First-principles data

Compound  Symmetry  Case  Theory  Minimum optical phonon frequency ω_min at the Γ point (imaginary modes negative) [cm^-1]
Fe3Rh4In  No. 47  -  MACE-MPA-0 (machine-learned potential)  53.47
Sn3CdHgSe5  No. 8  -  PET-MAD-S 1.6 (machine-learned potential)  -45.65
ordered In0.5Ga0.5P0.5Sb0.5  No. 25  -1.6% biaxial strain in the (010) plane  DFT (PBEsol)  41.79
ordered Sc0.5In0.5N  No. 129  -  DFT (PBE)  111.6
hexagonal-diamond germanium  No. 194  -  PET-OMat-S (machine-learned potential)  50.62
RbCsGeF6  P3m1  -  SevenNet-l3i5 (machine-learned potential)  54.79
L12 TiPt3  -  -2.4% biaxial strain in the (001) plane  AM05  101.6
tungstia  No. 63  +3% shear strain between [001] and [100]  DFT (r2SCAN)  71.61
hcp zinc metal  -  +0.75% biaxial strain in the (11-20) plane  DFT (PBEsol)  73.77
LaRuFe2O6  R3  -  SevenNet-l3i5 (machine-learned potential)  99.73
K2La2Si3O10  No. 139  -  MACE-MPA-0 (machine-learned potential)  73.12
W3Mn  No. 223  -  MACE-MPA-0 (machine-learned potential)  32.40